DFT (PBEsol) run on HfTiAl2 (space group P4/mmm), neutral H interstitial, 32-atom cell finished: density of states within about 0.4 eV of the Fermi energy = 0.757 states/eV per atom
SOGGA run on Pt6AuIn (space group P4/mmm, #123), Ag_Pt (next to 4 Au and 8 Pt), 1 out of 24 finished: density of states within about 0.4 eV of the Fermi energy = 0.835 states/eV per atom
AM05 run on Ti3NbN4 (space group Pm-3m, #221) finished: density of states within about 0.4 eV of the Fermi energy = 0.440 states/eV per atom
HISS run on Ti2NiB2 (space group P4/mbm, #127) finished: density of states within about 0.4 eV of the Fermi energy = 0.272 states/eV per atom